Computed values

1. anatase-type TiO2 containing 2 interstitial H and 1 Ti-site Ca for every 16 formula units, lowest-energy configuration found, zero stress, space group C2, axes of the ideal anatase cell with a ≤ b: PBEsol on r2SCAN+rVV10 geometries (remark: this method missed its lab check) optical permittivity along a 6.31, optical permittivity along b 6.31, optical permittivity along c 5.88
2. Mn5Si3-type Zr5Si3 [No. 193]: RPBE//rev-vdW-DF2 energy of formation -0.81 eV/atom; vs experiment: formation enthalpy -613 kJ/mol
3. bare m-HfO2(-111) surface, ordered monolayer of the thiol C11H25NS (R-SH → RS* + H*, R = 11-aminoundecyl, H* on a surface anion), surface density 2.29 molecules per nm², 1 in each cell: optB88-vdW on rev-vdW-DF2 geometries (remark: not checked against measurements) reaction energy per molecule (from the uncoated surface and the gas, negative if favourable) -2.91 eV
4. Ru(0001) (clean surface), reaction [C6H15O3Si]* + Hf(MeCp)2Me(OMe) → Me* + [C6H15O3Si]Hf(MeCp)2(OMe)* (Hf(MeCp)2Me(OMe) = methoxo(methyl)bis(methylcyclopentadienyl)hafnium) at a full inhibitor layer of trimethoxy(propyl)silane (bound by Si(nPr)(OMe)3 → SiC6H15O3* + ½ H2; 1.9 per nm²), cell footprint 1.57 nm²: r2SCAN+rVV10 Bader charge of the reacting Ru atom at the transition state 0.08 e, Bader charge of the reacting O atom at the transition state -1.43 e, Bader charge of the reacting Hf atom at the transition state 2.24 e, Bader charge of the reacting C atom at the transition state -0.33 e
5. reaction Si(CH3)2(N(C(CH3)(NCH3))(CH3))* → Si(CH3)(N(C(CH3)(NCH3))(CH3))* + CH3* on Cu(111): rev-vdW-DF2 (remark: this method missed its lab check) activation barrier from the adsorbed reactant 1.35 eV
6. the reaction 1/6 AlH3(N(CH3)3)(g) + IrCl(CO)3(g) → Ir(s) + 1/6 AlCl3(g) + 1/6 N(CH3)3(g) + 3 CO(g) + 1/2 HCl(g): CCSD(T) with measured sublimation enthalpies reaction enthalpy at 298 K 0.78 eV
7. SiMe3(NMe2) adsorbed on bare Co(0001), coverage 1.19 per nm², intact: rev-vdW-DF2 shortest bond from adsorbate N to surface Co 2.32 Å
8. potassium interstitial in amorphous La2Si2O7, net charge +1, mean of the cells: r²SCAN (remark: a learned potential made the glass) Bader charge of K (at the start of migration) 0.84 e, net spin moment (at the start of migration) 0 μB, distance from K to its nearest atom (at the start of migration) 2.55 Å, strain energy of the glass (at the start of migration) 0.78 eV
9. a-Al2O3 between two Mo(110) contacts (6.2 extra O/nm²), O atom (bonded to 2 Al at 1.69 to 1.72 Å with an angle of 141°; 2.5 Å from the defect's centre; 2.6 Å into the amorphous Al2O3 from the electrode's outer plane) at a Mo vacancy (0.3 Å outside the electrode's outer plane) in a stack: r2SCAN ΔSCF (remark: atoms' shifts narrowly missed their lab check; one small model of the interface; the stack has a lower, rebuilt form; the oxide's binding energies are probably too high) core-level O 1s binding energy (from the Fermi level, calibrated to one measured line) 530.21 eV
10. a-SiO2, reaction Si-O + HBr → Si-Br + H-O of one molecule with one Si-O bond, site selected as typical, Si–O distance 1.62 Å, first shell of 4 O for the attacked Si and 2 Si for the leaving O, Si–O–Si = 128°: r2SCAN on r2SCAN+rVV10 geometries (remark: the same calculation in r2SCAN+rVV10 missed its lab check on reaction energies; a learned potential made the glass) reaction energy (from the free gas and the empty glass, negative if favourable) 1.56 eV
11. splitting of adsorbed SiCl into chlorine and silicon adatoms on the PtSi(011) face terminated by its silicon layer (axes chosen so that b < a < c): rev-vdW-DF2 (remark: not checked against measurements) reaction energy (each species adsorbed separately) -0.25 eV
12. aluminum on Ru sites in the RuAl(110) / Ta-terminated WC-type TaN(0001) coincidence interface, most stable site, one antisite atom per 1.51 nm², matched at 6:10 surface cells, rotated by 24.7°, TaN strained by 1.6% and -0.5%: r²SCAN (remark: an idealized interface, with no sites tried inside the TaN) shortest Al-Al distance from the antisite atom 2.67 Å, shortest Al-Ru distance from the antisite atom 2.76 Å, Bader charge of the Al antisite atom 0.99 e, Voronoi volume of the Al antisite atom 14.4 Å³
13. gas-phase formation of CuH and AlH2I from CuI and AlH3 via ligand exchange: CCSD(T)//ωB97X-D3(BJ) (remark: not checked against measurements) reaction enthalpy at 298 K 9.5 kJ/mol
14. the gas-phase silylation TaBr5 + SiH2Cl2 → Ta(SiHCl2)Br4 + HBr: PBE0-D3(BJ)//ωB97X-D3(BJ) (remark: not checked against measurements) activation enthalpy at 298 K (from separated reactants, singlet path) 119.0 kJ/mol
15. Ga–Sb bond cleavage in Ga(OH)2(H2O)-SbH2 (a cluster model of GaSb) by OH⁻ in aqueous solution, hydrolytic pathway, 1 M etchant, 3 added explicit waters: LC-ωPBE-D3(BJ)/SMD//B3LYP-D4 (remark: this method missed its lab check; includes the metal's uptake of water; the metal may hold too few waters) Gibbs energy of the reactant complex relative to the separated reactants (25 °C) -43.8 kJ/mol, Gibbs energy of the first transition state relative to the separated reactants (Ga-O forms and Ga-Sb breaks, 25 °C) 34.9 kJ/mol, Gibbs energy of the intermediate relative to the separated reactants (with the bond broken and no new group other than water on the metal, 25 °C) 17.8 kJ/mol, Gibbs energy of the second transition state relative to the separated reactants (H transfer, 25 °C) 28.9 kJ/mol, Gibbs energy of the product complex relative to the separated reactants (25 °C) -44.0 kJ/mol
16. CaH⁻ + H dissociation channel of electron attachment to an isolated CaH2 molecule: CCSD(T)//ωB97X-D3(BJ) (remark: not checked against measurements) thermochemical threshold energy at 0 K 1.66 eV